Calculated properties

formula & space group & theory & remark & formation energy [eV/atom] \\
\hline
cubic UAgCu4 & F-43m, cubic & DFT-PBEsol & not the ground state & 0.13 \\
hexagonal CrCo7 & P-6m2, hexagonal & DFT-PBEsol & doubtful & 0.01 \\
monoclinic AgNiI4 & C2, monoclinic & SOGGA11 & doubtful: it includes the strain energy of another functional's geometry & 0.22 \\
tetragonal In8As7Sb & P-4m2, tetragonal & DFT-r2SCAN & - & -0.36 \\
Nb2MoTe6 & C2/m & SCAN & doubtful: it includes the strain energy of another functional's geometry & -0.39 \\
rhombohedral ZnTiH6 & R-3m, rhombohedral & PET-MAD-S 1.6 (machine-learned potential) & - & 0.32 \\
MgFeCu2N & P4/mmm & DFT-PBEsol & - & 0.06 \\
Zr6FeIn5 & Immm & DFT-HSE06 & doubtful: it includes the strain energy of another functional's geometry & -0.31 \\
trigonal Sb2B2P3As & P3m1, trigonal & OFR2 & - & 0.03 \\
trigonal NbTi2O6 & P-31m, trigonal & MACE-MPA-0 (machine-learned potential) & - & -2.98 \\
orthorhombic PbSn2ZnSe4 & Pmm2, orthorhombic & DFT-r2SCAN & - & -0.46 \\
tetragonal Ti4P5 & I4/m, tetragonal & PET-OMAD-S (machine-learned potential) & - & -0.99 \\
monoclinic Pd3Se4 & C2/m, monoclinic & DFT-r2SCAN & - & -0.32 \\
trigonal Ba3Nb2TiO9 & P-3m1, trigonal & DFT-r2SCAN & - & -3.23 \\
trigonal Ti3PdPt2Si3 & P3m1, trigonal & MACE-MPA-0 (machine-learned potential) & - & -0.41 \\
orthorhombic Ti2N2O & Cmc21, orthorhombic & DFT-PBEsol & - & -1.90 \\
orthorhombic In5BiSe4 & Immm, orthorhombic & DFT-PBEsol & - & -0.35 \\
cubic PtIn4 & Im-3m, cubic & optB86b-vdW & - & -0.06 \\
hexagonal Nb3ReS8 & P-6m2, hexagonal & DFT (LDA) & doubtful: it includes the strain energy of another functional's geometry & -1.05 \\
monoclinic Cu2B2SSe3 & Pc, monoclinic & DFT-HSE06 & - & -0.29 \\
Cd4OS3 & Pmn21 & PBEsol+D3 & doubtful: it includes the strain energy of another functional's geometry & -0.78 \\
rhombohedral La2NiAlO6 & R-3, rhombohedral & DFT-PBEsol & - & -2.77 \\
tetragonal V3Ru2 & P4/mmm, tetragonal & WC & doubtful: it includes the strain energy of another functional's geometry & -0.26 \\
Ti3Mo & I4/mmm & DFT (LDA) & doubtful: it includes the strain energy of another functional's geometry & 0.05 \\
tetragonal LaPtIn4Ga2 & P4/mmm, tetragonal & SCAN+rVV10 & doubtful: it includes the strain energy of another functional's geometry & -0.62 \\
Sc4Ir2Mg & R-3m & PET-OMAD-S (machine-learned potential) & - & -0.64 \\
monoclinic Sn2Pb3STe4 & C2/m, monoclinic & DFT-PBEsol & - & -0.35 \\
HfPd2In & P4/mmm & MACE-MPA-0 (machine-learned potential) & - & -0.66 \\
CuNi & Pmma & DFT-HSE06 & doubtful: a missing or small moment may come from starting with too little spin, or none & 0.17 \\
monoclinic LiSb3O8 & C2/m, monoclinic & SevenNet-0 (machine-learned potential) & - & -1.31 \\
Al2LiAgO4 & P-6m2 & DFT-PBEsol & - & -2.34 \\
Hf2TaSe3Te3 & P3m1 & TM & doubtful: it includes the strain energy of another functional's geometry & -0.91 \\